Task: estimate the PBEsol result for the band of the antisymmetric Si-O stretch of O bonded to two Si (one mode per cell) at the reacting site after the step O-H* + SiMe3(NMe2) → O-SiMe3* + HNMe2 on (OH + H)/Si(100)-(2×1) with one pair on every dimer and all pairs oriented alike along the row (simulation cell of 1.2 nm²) (remark: the product may have lower forms).
Answer: harmonic frequency 1002 cm⁻¹

Task: estimate the HSE06 on r²SCAN geometries result for an O atom (bonded to 1 In, 1 Ga and 1 Zn at 1.93 to 2.08 Å) in amorphous indium gallium zinc oxide with an atomic ratio of In:Ga:Zn = 2:1:2 (melt-quench model no. 3, without defects) (remark: such values missed their lab check; a learned potential made the glass).
Answer: ¹⁷O quadrupolar coupling constant C_Q 3.69 MHz

Q: What does HSE06-D3//r²SCAN+rVV10 give for SF4 adsorbed on the α-quartz SiO2 (0001) surface (9.7 geminal silanols nm⁻²) (non-dissociative adsorption, θ = 0.70 nm⁻²) (remark: the same calculation in r2SCAN+rVV10 missed its lab check)?
A: The adsorption energy, defined as E(adsorbate/surface) − E(surface) − E(free adsorbate) is -0.28 eV.

Q: What does HSE06 on r²SCAN geometries give for a Ga atom (bonded to 5 O at 1.84 to 2.01 Å) in amorphous oxide of Ga and Zn in the atomic ratio 1:2 (melt-quench model no. 1, without defects) (remark: such values missed their lab check; a learned potential made the glass)?
A: The gallium-71 quadrupolar coupling C_Q is 10.8 MHz.

Q: What does DD-PBE0 on HSE06 geometries give for a vacancy of Ge next to a vacancy of Si in zinc-blende SiGe [F-43m] (an ordered alloy, charge +1, spin 1/2, about Cs symmetry)?
A: The sum of Ge atomic spin populations is 0.39 electrons and the sum of Si atomic spin populations is 0.61 electrons.

Task: estimate the RPBE result for N solutes at the asymmetric Σ75 52.2° (3 -4 0)/(2 -11 10) interface in fcc Cu (most stable arrangement found, 2.09 solute atoms per nm²) (remark: not checked against measurements).
Answer: average segregation energy per solute atom, referenced to the solute's most stable site in bulk Cu (negative = bound) -0.58 eV

Q: What does a collision-limit estimate on ωB97M(2)//PBE0-D3(BJ) give for the gas-phase reaction SnMe3(Me-amd) → SnMe2(Me-amd) + Me (Me-amd: N,N'-dimethylacetamidinato) (remark: not checked against measurements)?
A: The log10 of the upper limit to the high-pressure-limit rate constant (s⁻¹) at 200 °C is -13.0, the log10 of the upper limit to the high-pressure-limit rate constant (s⁻¹) at 300 °C is -7.4 and the log10 of the upper limit to the high-pressure-limit rate constant (s⁻¹) at 400 °C is -3.5.

Q: What does LAK + Boltzmann transport give for Pd/Si-terminated Fe2P-type Pd2Si(0001) with 8.3 O atoms per nm², deposited at random and annealed (mean of 2 samples, cut with its top layer 1.75 Å above the next (Pd/Si) layer, termination variant 1, 145 Å² surface cell) (remark: the same calculation in r2SCAN missed its lab check on pure metals)?
A: The 1 - p (0 for a specular surface) is 0.621 and the resistivity size-effect coefficient per surface, Δρ × t, thick-film limit is 29.85 μΩ cm nm.

Q: What does ωB97M-V/SMD//B3LYP-D4 give for the aqueous cleavage of the Hf-N bond of Hf(NH2)3-NHHf(NH2)3 (a cluster model of a nitrogen-rich nitride of Hf) by H3PO4 (3 additional explicit waters, etchant concentration 1 mol/L, via initial coordination of the entering group to the metal) (remark: this method missed its lab check; includes the metal's uptake of water; the metal may hold too few waters; forms with a further bridge, which can be much lower, were left out)?
A: The ΔGRC relative to isolated reactants (T = 25 °C) is -446.7 kJ/mol, the relative Gibbs energy of TS1 (Hf-O formation, 25 °C, separated reactants taken as zero) is -441.8 kJ/mol, the free-energy difference at 25 °C (first intermediate, with the bond intact and a non-water entering group attached to the metal, minus separated reactants) is -562.1 kJ/mol, the Gibbs free energy change from the isolated reactants to the second transition state (hydrogen transfer) at 25 °C is -515.8 kJ/mol, the free energy of intermediate 2, with the bond unbroken and a new non-aqua ligand on the metal centre, relative to the isolated reactants at 25 °C is -554.1 kJ/mol and the ΔG(isolated reactants → TS3) at 25 °C with the Hf-O bond forming in TS3 is -539.4 kJ/mol.

Task: estimate the r²SCAN-D4//ωB97X-D3(BJ) result for the gas-phase dissociative ionization e⁻ + Htriaz → CH3CHNNNHCH(CH3)2⁺ + CH3 + 2 e⁻ (parent molecule: 1,3-diisopropyltriazene).
Answer: minimum energy thermochemically required for the reaction at 0 K 8.90 eV

Q: What does r²SCAN-D4//ωB97X-D3(BJ) give for the gas-phase dissociative electron attachment e⁻ + ZrCl3(NEt2) → ZrCl2(NEt2) + Cl⁻ (remark: not checked against measurements)?
A: The minimum energy thermochemically required for the reaction at 0 K is 1.47 eV.

Task: estimate the PBEsol ΔSCF on r²SCAN geometries result for a N-for-O substitution adjacent to a Sn-for-In substitution in IGZO [P2/m] (Ga and Zn ordered in rows, charge 0, on the O site with 1 Ga at 1.94 Å and 3 In at 2.21 to 2.23 Å and the In site with 6 O at 2.17 to 2.23 Å, atom: Ga with 4 O at 1.90 to 2.25 Å and 1 N at 1.92 Å, 1.9 Å from the defect) (remark: such values missed their lab check, which had only other elements).
Answer: Ga 2p binding energy shift with respect to the pristine bulk -0.28 eV

Task: estimate the HSE06 on r²SCAN geometries result for an O atom (bonded to 3 In at 2.07 to 2.11 Å) in amorphous indium gallium zinc oxide with an atomic ratio of In:Ga:Zn = 2:2:1 (melt-quench model no. 6, without defects) (remark: such values missed their lab check; a learned potential made the glass).
Answer: ¹⁷O quadrupolar coupling constant C_Q 5.48 MHz

Q: What does PBEsol give for the band of the skeletal bend at CH bonded to two C and Hf (mixed with the bend of CH bonded to two C and Hf; 2 modes per cell) at the reacting site after the step N-H* + Hf(MeCp)2Me(OMe) → N-Hf(MeCp)2(OMe)* + CH4 on β-Si3N4(0001) covered with NH2 (6.0 nm⁻²) and NH (6.0 nm⁻²) (simulation cell of 1.5 nm²) (remark: not checked against measurements; the product may have lower forms; rough, from few k-points)?
A: The infrared intensity per cell, sum of the two in-plane polarizations is 11 km/mol.

Task: estimate the PBE0-D3(BJ) result for gaseous AlMe2(StBu).
Answer: Al-C bond distance, center to ligand 1.955 Å, Al-S bond distance, center to ligand 2.186 Å, intrinsic atomic orbital partial charge on the central aluminum 0.98 e and QTAIM charge on the central Al 2.27 e

Task: estimate the PBE0-D3(BJ)//ωB97X-D3(BJ) result for the gas-phase ion-pair formation e⁻ + IrCp(CO)(NCMe) → Ir(CO)(NCMe)⁺ + Cp⁻ + e⁻ (NCMe: acetonitrile) (remark: not checked against measurements).
Answer: minimum energy thermochemically required for the reaction at 0 K 8.61 eV

Task: estimate the harmonic transition-state theory on optB88-vdW//rev-vdW-DF2 result for the reaction Cu(acac)* → Cu* + acac* on Al-terminated θ-CuAl2(001) (acac: acetylacetonate) (remark: the same calculation in rev-vdW-DF2 missed its lab check on barriers; the surface itself rearranges; the saddle has no imaginary mode on a rigid slab).
Answer: log10 of the forward rate constant in s⁻¹ at 200 °C 9.5, log10 of the forward rate constant in s⁻¹ at 300 °C 10.1, log10 of the forward rate constant in s⁻¹ at 400 °C 10.5 and lg(k_rev/s⁻¹) at 300 °C, site-normalised, unit coverages 8.2

Task: estimate the r2SCAN result for a Li-for-Ga substitution in monoclinic gallium(III) oxide (tetrahedrally coordinated Ga site, charge state -2).
Answer: smallest eigenvalue of the on-site force-constant matrix of Li 5.3 eV/Å², on-site force constant of Li along the intermediate principal axis 6.0 eV/Å² and on-site IFC of Li (stiffest axis) 8.0 eV/Å²

Q: What does ωB97X-D3(BJ) give for the gas-phase abstraction Ru(EtCp)(dmpd) + CH3 → Ru(CH3C(CH2)CHC(CH2)CH2)(EtCp) + CH4 (dmpd: 2,4-dimethylpentadienyl)?
A: The Hirshfeld charge of Ru in the first product is 0.41 e, the distance between the newly bonded C and H atoms in the second product is 1.10 Å, the Mayer bond order of the new C-H bond in the second product is 1.00 and the charge on the carbon centre in the second product by Hirshfeld partitioning is -0.17 e.

Q: What does B2GP-PLYP-D3(BJ)//ωB97X-D3(BJ) give for the electron-induced dipolar dissociation of gaseous IrH(CO)4 into H⁻ and Ir(CO)4⁺ (remark: not checked against measurements)?
A: The minimum energy thermochemically required for the reaction at 0 K is 9.44 eV.

Task: estimate the r2SCAN result for F-doped amorphous In-Zn-O (one F_O, In:Zn = 1:1) (in place of an O atom that had two Zn neighbors at 1.87 and 1.95 Å and one In neighbor at 2.03 Å) (remark: a learned potential made the glass; not checked against measurements; one site in one model).
Answer: energy of reaction of ½F2 with the oxygen vacancy of charge 0 to give a filled site of charge +1 (Fermi level at the bottom of the conduction band, negative if energetically favourable) -4.23 eV and energy of reaction of ½F2 with the oxygen vacancy of charge +2 to give a filled site of charge +1 (Fermi level at the bottom of the conduction band, negative if energetically favourable) -3.94 eV

Task: estimate the rev-vdW-DF2 result for W in place of one Ni atom 4.0 Å below the Ni/Si-terminated NiSi(111) surface (axes b < a < c) (remark: this method missed its lab check on pure metals).
Answer: W-on-Ni substitutional formation energy E_form with chemical potentials from the elemental solids (Ni ferromagnetic) 1.91 eV

Task: estimate the PBEsol result for a Zr-for-Ti substitution in rock-salt titanium nitride (remark: not checked against measurements).
Answer: isotropic elastic dipole (positive for lattice expansion) 10.6 eV

Task: estimate the LC-ωPBE-D3(BJ)/SMD//B3LYP-D4 with no outer waters result for the reaction [Ni(H2O)6]²⁺ + C6H12NO4⁻ ⇌ [Ni(C6H12NO4)(H2O)2]⁺ + 4 H2O in aqueous solution (ligand, in any protonation state: bicinate) (remark: the same calculation in ωB97M-V/SMD missed its lab check; the method's mean absolute error on like measurements is 8.8 log units).
Answer: binding constant expressed as log10 K at 25 °C 21.3